LiMoF4 in P21/c, temperature: 300; Boltzmann equation in r²SCAN+U+rVV10 (remark: without scattering by spins); average lattice thermal conductivity at 300 K (dispersion-corrected r2SCAN+U) 2.8 W/m-K; κ$_{lat}$ along the lowest-conductivity axis (T = 300 K, BTE, r²SCAN+U) 2.13 W/m-K; ratio of maximum to minimum directional lattice thermal conductivity at 300 K from the Boltzmann transport equation with r2SCAN+U 1.64
MnV5Cl12 in P-3m1, temperature: 300; Boltzmann equation in r²SCAN+U+rVV10 (remark: without scattering by spins); average lattice thermal conductivity at 300 K (dispersion-corrected r2SCAN+U) 10.6 W/m-K; κ$_{lat}$ along the lowest-conductivity axis (T = 300 K, BTE, r²SCAN+U) 0.76 W/m-K; ratio of maximum to minimum directional lattice thermal conductivity at 300 K from the Boltzmann transport equation with r2SCAN+U 20.44